First-principles data

| formula | system | method | remark | result |
|---|---|---|---|---|
| a 3-atom Ta cluster on Cu(111) | lowest form found, unreacted with the surface | PBEsol | the same calculation in r2SCAN+rVV10 missed its lab check; rests on an intact structure that is metastable against reacting with the surface | energy gain per atom on clustering of isolated adatoms (positive if clustering is favourable) 2.00 eV; E_(N−1) + E1 − EN (adsorbed clusters and isolated adatom) 3.38 eV; per-atom energy with the bulk metal as zero 2.35 eV; binding energy per atom relative to free atoms (positive = bound) 6.58 eV |
| a 4-atom Al cluster on Mo(110) | lowest form found, unreacted with the surface | PBEsol | the same calculation in r2SCAN+rVV10 missed its lab check | energy gain per atom on clustering of isolated adatoms (positive if clustering is favourable) 0.31 eV; E_(N−1) + E1 − EN (adsorbed clusters and isolated adatom) 0.52 eV; per-atom energy with the bulk metal as zero -0.72 eV; binding energy per atom relative to free atoms (positive = bound) 4.53 eV; energy to split into supported clusters of 2 and 2 atoms 0.53 eV |
| Al_3 on monolayer h-BN | most favorable adsorption geometry found, cluster unreacted with the surface | r2SCAN+rVV10 | this method missed its lab check | energy gain per atom on clustering of isolated adatoms (positive if clustering is favourable) 1.23 eV; E_(N−1) + E1 − EN (adsorbed clusters and isolated adatom) 2.12 eV; per-atom energy with the bulk metal as zero 2.22 eV; binding energy per atom relative to free atoms (positive = bound) 1.52 eV |
| a 4-atom Cu cluster on 4H-SiC(0001), with one H on each top Si atom | lowest form found, unreacted with the surface | rev-vdW-DF2 | the same calculation in r2SCAN+rVV10 missed its lab check; rests on an intact structure that is metastable against reacting with the surface; the heaped form may be barely stable, or a saddle | energy gain per atom on clustering of isolated adatoms (positive if clustering is favourable) 1.30 eV; E_(N−1) + E1 − EN (adsorbed clusters and isolated adatom) 1.87 eV; per-atom energy with the bulk metal as zero 1.79 eV; binding energy per atom relative to free atoms (positive = bound) 1.81 eV; energy to split into supported clusters of 2 and 2 atoms 1.30 eV |
| supported Mo_4 cluster on bare m-HfO2(-111) | most favorable adsorption geometry found, cluster unreacted with the surface | PBEsol | the same calculation in r2SCAN+rVV10 missed its lab check; rests on an intact structure that is metastable against reacting with the surface | energy gain per atom on clustering of isolated adatoms (positive if clustering is favourable) 3.09 eV; E_(N−1) + E1 − EN (adsorbed clusters and isolated adatom) 4.07 eV |
| Co cluster with 2 atoms on Al(111) | most favorable adsorption geometry found, cluster unreacted with the surface | RPBE | the same calculation in r2SCAN+rVV10 missed its lab check | energy gain per atom on clustering of isolated adatoms (positive if clustering is favourable) 0.24 eV; E_(N−1) + E1 − EN (adsorbed clusters and isolated adatom) 0.47 eV; per-atom energy with the bulk metal as zero 0.99 eV; binding energy per atom relative to free atoms (positive = bound) 3.36 eV |
| supported Ag_6 cluster on θ-TaN(0001) terminated by a complete NH layer at the next N positions | most favorable adsorption geometry found, cluster unreacted with the surface | PBEsol | the same calculation in r2SCAN+rVV10 missed its lab check; a larger cell may hold a lower, longer shape; an idealized termination | energy gain per atom on clustering of isolated adatoms (positive if clustering is favourable) 1.28 eV; E_(N−1) + E1 − EN (adsorbed clusters and isolated adatom) 1.62 eV; per-atom energy with the bulk metal as zero 1.30 eV; binding energy per atom relative to free atoms (positive = bound) 1.78 eV; energy to split into supported clusters of 4 and 2 atoms 1.68 eV; energy to split into supported clusters of 3 and 3 atoms 1.61 eV |
| clean Ti-terminated TiN(111) surface with an adsorbed Mo_5 cluster | most favorable adsorption geometry found, cluster unreacted with the surface | PBEsol | the same calculation in r2SCAN+rVV10 missed its lab check; includes a change of the slab's own moment; the program warned about an electronic state; the slab's magnetism may be an artefact | energy gain per atom on clustering of isolated adatoms (positive if clustering is favourable) 1.05 eV; E_(N−1) + E1 − EN (adsorbed clusters and isolated adatom) 1.20 eV |
| GaN(10-10)-supported Ti_5 cluster (bare support) | most favorable adsorption geometry found, cluster unreacted with the surface | PBEsol | the same calculation in r2SCAN+rVV10 missed its lab check; rests on an intact structure that is metastable against reacting with the surface; the flat form isn't level | energy gain per atom on clustering of isolated adatoms (positive if clustering is favourable) 0.08 eV; E_(N−1) + E1 − EN (adsorbed clusters and isolated adatom) -0.17 eV; per-atom energy with the bulk metal as zero 0.78 eV; binding energy per atom relative to free atoms (positive = bound) 5.05 eV |
| Zn cluster with 2 atoms on Ru(0001) | most favorable adsorption geometry found, cluster unreacted with the surface | PBEsol | the same calculation in r2SCAN+rVV10 missed its lab check | energy gain per atom on clustering of isolated adatoms (positive if clustering is favourable) 0.01 eV; E_(N−1) + E1 − EN (adsorbed clusters and isolated adatom) 0.01 eV; per-atom energy with the bulk metal as zero -0.40 eV; binding energy per atom relative to free atoms (positive = bound) 1.98 eV |
| α-Al2O3(0001)-supported Ta_4 cluster (bare support) | most favorable adsorption geometry found, cluster unreacted with the surface | PBEsol | the same calculation in r2SCAN+rVV10 missed its lab check; the flat form isn't level | energy gain per atom on clustering of isolated adatoms (positive if clustering is favourable) 2.23 eV; E_(N−1) + E1 − EN (adsorbed clusters and isolated adatom) 3.24 eV; per-atom energy with the bulk metal as zero 2.65 eV; binding energy per atom relative to free atoms (positive = bound) 6.29 eV; energy to split into supported clusters of 2 and 2 atoms 4.48 eV |
| Pt cluster with 2 atoms on Co(0001) | most favorable adsorption geometry found, cluster unreacted with the surface | r2SCAN+rVV10 | this method missed its lab check | energy gain per atom on clustering of isolated adatoms (positive if clustering is favourable) 0.18 eV; E_(N−1) + E1 − EN (adsorbed clusters and isolated adatom) 0.36 eV; per-atom energy with the bulk metal as zero 0.56 eV; binding energy per atom relative to free atoms (positive = bound) 5.55 eV |
| a 6-atom Pt cluster on Pt(111) | lowest form found, unreacted with the surface | RPBE | the same calculation in r2SCAN+rVV10 missed its lab check; a larger cell may hold a lower, longer shape | energy gain per atom on clustering of isolated adatoms (positive if clustering is favourable) 0.43 eV; E_(N−1) + E1 − EN (adsorbed clusters and isolated adatom) 0.86 eV; per-atom energy with the bulk metal as zero 0.53 eV; binding energy per atom relative to free atoms (positive = bound) 4.30 eV; energy to split into supported clusters of 4 and 2 atoms 1.23 eV; energy to split into supported clusters of 3 and 3 atoms 0.89 eV |
| 3-atom Ru cluster on bare Si0.5Ge0.5(100), with buckled dimers (p(2×2)) | minimum-energy geometry found, adsorbate–surface reaction allowed | r2SCAN+rVV10 | this method missed its lab check; may include a change of the surface itself; an atom lies within the surface; it reacts with the surface, and a lower structure may well be missing | energy gain per atom on clustering of isolated adatoms (positive if clustering is favourable) 1.30 eV; per-atom energy with the bulk metal as zero 0.54 eV; binding energy per atom relative to free atoms (positive = bound) 6.13 eV |
| α-MoO3(010)-supported Ru_6 cluster (bare support) | most favorable adsorption geometry found, cluster unreacted with the surface | PBEsol | the same calculation in r2SCAN+rVV10 missed its lab check | energy gain per atom on clustering of isolated adatoms (positive if clustering is favourable) 0.89 eV; per-atom energy with the bulk metal as zero 2.10 eV; binding energy per atom relative to free atoms (positive = bound) 5.66 eV; energy to split into supported clusters of 4 and 2 atoms 0.07 eV; energy to split into supported clusters of 3 and 3 atoms 0.49 eV |
| Mn_4 cluster adsorbed on the α-cristobalite SiO2(101) surface at a coverage of 4.9 single silanols/nm² | most favorable adsorption geometry found, cluster unreacted with the surface | rev-vdW-DF2 | the same calculation in r2SCAN+rVV10 missed its lab check; rests on an intact structure that is metastable against reacting with the surface; its magnetic state differs between methods | energy gain per atom on clustering of isolated adatoms (positive if clustering is favourable) 0.91 eV; E_(N−1) + E1 − EN (adsorbed clusters and isolated adatom) 2.02 eV; binding energy per atom relative to free atoms (positive = bound) 1.29 eV; energy to split into supported clusters of 2 and 2 atoms 2.55 eV |
| clean W-terminated WC(0001) surface with an adsorbed Rh_6 cluster | most favorable adsorption geometry found, cluster unreacted with the surface | RPBE | the same calculation in r2SCAN+rVV10 missed its lab check; a larger cell may hold a lower, longer shape | energy gain per atom on clustering of isolated adatoms (positive if clustering is favourable) 0.18 eV; E_(N−1) + E1 − EN (adsorbed clusters and isolated adatom) 0.19 eV; per-atom energy with the bulk metal as zero -0.53 eV; binding energy per atom relative to free atoms (positive = bound) 5.52 eV; energy to split into supported clusters of 4 and 2 atoms 0.39 eV; energy to split into supported clusters of 3 and 3 atoms 0.23 eV |
| Ta cluster with 4 atoms on W(110) | most favorable adsorption geometry found, cluster unreacted with the surface | PBEsol | the same calculation in r2SCAN+rVV10 missed its lab check | energy gain per atom on clustering of isolated adatoms (positive if clustering is favourable) 0.58 eV; E_(N−1) + E1 − EN (adsorbed clusters and isolated adatom) 0.98 eV; per-atom energy with the bulk metal as zero 0.41 eV; binding energy per atom relative to free atoms (positive = bound) 8.52 eV; energy to split into supported clusters of 2 and 2 atoms 1.36 eV |
| ZrN(100)-supported Ir_6 cluster (bare support) | most favorable adsorption geometry found, cluster unreacted with the surface | RPBE | the same calculation in r2SCAN+rVV10 missed its lab check; the program warned about an electronic state | energy gain per atom on clustering of isolated adatoms (positive if clustering is favourable) 0.69 eV; E_(N−1) + E1 − EN (adsorbed clusters and isolated adatom) 0.66 eV; per-atom energy with the bulk metal as zero 1.01 eV; binding energy per atom relative to free atoms (positive = bound) 5.52 eV; energy to split into supported clusters of 4 and 2 atoms 0.81 eV; energy to split into supported clusters of 3 and 3 atoms 0.78 eV |
| Ta_3/ML-MoS2 (ML = monolayer) | most favorable adsorption geometry found, cluster unreacted with the surface | PBEsol | the same calculation in r2SCAN+rVV10 missed its lab check; rests on an intact structure that is metastable against reacting with the surface | energy gain per atom on clustering of isolated adatoms (positive if clustering is favourable) 2.16 eV; per-atom energy with the bulk metal as zero 3.11 eV; binding energy per atom relative to free atoms (positive = bound) 5.82 eV |
| a 5-atom Ag cluster on bare GaAs(110) | lowest form found, unreacted with the surface | r2SCAN+rVV10 | this method missed its lab check; the flat form isn't level | energy gain per atom on clustering of isolated adatoms (positive if clustering is favourable) 0.50 eV; E_(N−1) + E1 − EN (adsorbed clusters and isolated adatom) 0.38 eV; per-atom energy with the bulk metal as zero 0.80 eV; binding energy per atom relative to free atoms (positive = bound) 2.37 eV; energy to split into supported clusters of 3 and 2 atoms 0.25 eV |
| W_2 on β-Mo2N-structured tetragonal W2N(001), bare surface | most favorable adsorption geometry found, cluster unreacted with the surface | r2SCAN+rVV10 | this method missed its lab check; rests on an intact structure that is metastable against reacting with the surface; the slab's magnetism may be an artefact; the surface is metastable, as it has a lower form | energy gain per atom on clustering of isolated adatoms (positive if clustering is favourable) 0.33 eV; E_(N−1) + E1 − EN (adsorbed clusters and isolated adatom) 0.66 eV; per-atom energy with the bulk metal as zero 2.22 eV; binding energy per atom relative to free atoms (positive = bound) 6.13 eV |
| a 5-atom Al cluster on Ta(110) | lowest form found, unreacted with the surface | r2SCAN+rVV10 | this method missed its lab check | energy gain per atom on clustering of isolated adatoms (positive if clustering is favourable) 0.34 eV; E_(N−1) + E1 − EN (adsorbed clusters and isolated adatom) 0.44 eV; per-atom energy with the bulk metal as zero -0.57 eV; binding energy per atom relative to free atoms (positive = bound) 4.31 eV; energy to split into supported clusters of 3 and 2 atoms 0.67 eV |
| 2-atom W cluster on bare bixbyite In2O3(111) | minimum-energy geometry found, adsorbate–surface reaction allowed | rev-vdW-DF2 | the same calculation in r2SCAN+rVV10 missed its lab check; it reacts with the surface, and a lower structure may well be missing | energy gain per atom on clustering of isolated adatoms (positive if clustering is favourable) -0.50 eV; per-atom energy with the bulk metal as zero 1.05 eV; binding energy per atom relative to free atoms (positive = bound) 7.68 eV |
| a 4-atom Mo cluster on bare Si(100), with buckled dimers (p(2×2)) | lowest form found, unreacted with the surface | r2SCAN+rVV10 | this method missed its lab check; an atom lies within the surface; a much lower form may have been missed; rests on an intact structure that is metastable against reacting with the surface | energy gain per atom on clustering of isolated adatoms (positive if clustering is favourable) 0.64 eV; per-atom energy with the bulk metal as zero 1.25 eV; binding energy per atom relative to free atoms (positive = bound) 4.73 eV; energy to split into supported clusters of 2 and 2 atoms 0.70 eV |
| a 4-atom Mo cluster on bare NiAl(110) | lowest form found, unreacted with the surface | RPBE | the same calculation in r2SCAN+rVV10 missed its lab check | energy gain per atom on clustering of isolated adatoms (positive if clustering is favourable) 1.76 eV; per-atom energy with the bulk metal as zero 1.49 eV; binding energy per atom relative to free atoms (positive = bound) 4.16 eV; energy to split into supported clusters of 2 and 2 atoms 2.29 eV |
| Sb_6/ML-WSe2 (ML = monolayer) | most favorable adsorption geometry found, cluster unreacted with the surface | HSE06+D3(BJ)//r2SCAN+rVV10 | the same calculation in r2SCAN+rVV10 missed its lab check | energy gain per atom on clustering of isolated adatoms (positive if clustering is favourable) 2.07 eV; binding energy per atom relative to free atoms (positive = bound) 2.56 eV; energy to split into supported clusters of 4 and 2 atoms 1.50 eV |
| supported Co_5 cluster on a graphene sheet | most favorable adsorption geometry found, cluster unreacted with the surface | rev-vdW-DF2 | the same calculation in r2SCAN+rVV10 missed its lab check | energy gain per atom on clustering of isolated adatoms (positive if clustering is favourable) 1.55 eV; E_(N−1) + E1 − EN (adsorbed clusters and isolated adatom) 1.87 eV; per-atom energy with the bulk metal as zero 2.46 eV; binding energy per atom relative to free atoms (positive = bound) 2.71 eV; energy to split into supported clusters of 3 and 2 atoms 2.26 eV |
| TaC(100)-supported Ag_3 cluster (bare support) | most favorable adsorption geometry found, cluster unreacted with the surface | r2SCAN+rVV10 | this method missed its lab check | energy gain per atom on clustering of isolated adatoms (positive if clustering is favourable) 0.44 eV; E_(N−1) + E1 − EN (adsorbed clusters and isolated adatom) 0.79 eV; per-atom energy with the bulk metal as zero 0.91 eV; binding energy per atom relative to free atoms (positive = bound) 2.26 eV |
| MgO(100)-supported In_6 cluster (bare support) | most favorable adsorption geometry found, cluster unreacted with the surface | HSE06+D3(BJ)//r2SCAN+rVV10 | the same calculation in r2SCAN+rVV10 missed its lab check | energy gain per atom on clustering of isolated adatoms (positive if clustering is favourable) 1.15 eV; binding energy per atom relative to free atoms (positive = bound) 2.08 eV; energy to split into supported clusters of 4 and 2 atoms 1.30 eV |
| W cluster with 5 atoms on Ag(111) | most favorable adsorption geometry found, cluster unreacted with the surface | RPBE | the same calculation in r2SCAN+rVV10 missed its lab check; rests on an intact structure that is metastable against reacting with the surface | energy gain per atom on clustering of isolated adatoms (positive if clustering is favourable) 3.05 eV; E_(N−1) + E1 − EN (adsorbed clusters and isolated adatom) 4.22 eV; per-atom energy with the bulk metal as zero 2.75 eV; binding energy per atom relative to free atoms (positive = bound) 4.90 eV; energy to split into supported clusters of 3 and 2 atoms 4.19 eV |